DFT results

Li4HoEr3S8 (R-3m) / HSE (remark: 4f levels left out) / computed band-gap energy: 2.91 eV
double perovskite Sr2CrSbO6 (I4/m) / HSE / computed band-gap energy: 3.49 eV
Rb2Cu3CrF12 (C2/m) / HSE / computed band-gap energy: 0.00 eV
KAlBr4 (Pnna) / HSE / computed band-gap energy: 5.42 eV
Li2La2Sb2O (I4/mmm) / r²SCAN / computed band-gap energy: 0.00 eV
Ra2MnCmO6 (Fm-3m) / HSE / computed band-gap energy: 0.00 eV
LaSbAs2 (Cm) / HSE / computed band-gap energy: 0.00 eV
RuI3 (R-3) / r²SCAN+rVV10 / computed band-gap energy: 0.00 eV
LaTaN3 (P1) / HSE / computed band-gap energy: 2.32 eV
C12H16Cl2O3S (P-1) / HSE / computed band-gap energy: 5.04 eV
Cu12Mo3O16(SO4)5 (Pm) / HSE / computed band-gap energy: 2.88 eV
TlBa2YF8 (I-4m2) / HSE / computed band-gap energy: 5.82 eV
Tl3Nd2AcTe6 (C2/m) / HSE (remark: 4f levels left out) / computed band-gap energy: 1.19 eV
VRh6Sn (P4/mmm) / r²SCAN / computed band-gap energy: 0.00 eV
YTaPt2Sn2 (Pmn21) / HSE / computed band-gap energy: 1.07 eV
Ce3MnAlS7 (P63) / HSE / computed band-gap energy: 3.04 eV
Ag7InF12 (R-3) / HSE / computed band-gap energy: 0.00 eV
Sr2Pd3AgGa4 (P-4m2) / r²SCAN / computed band-gap energy: 0.00 eV
PrTbH2Cl4 (P-6m2) / HSE (remark: 4f levels left out) / computed band-gap energy: 5.09 eV
Rb2UI4Br2 (C2/m) / r²SCAN+U / computed band-gap energy: 1.57 eV
Ba3O2Br (P21/m) / HSE / computed band-gap energy: 0.00 eV
C11H11NO6 (P-1) / r²SCAN+rVV10 / computed band-gap energy: 3.33 eV
yellow-phase RbSnI3 (Pnma) / HSE / computed band-gap energy: 2.58 eV
La2RuIrGe4 (Amm2) / r²SCAN / computed band-gap energy: 0.00 eV